Computed values

[DSH] Cs2AuCuSe2 [C2/m]: calculated widest gap near the Fermi level = 3.682 eV, calculated gap between filled and empty levels = 3.682 eV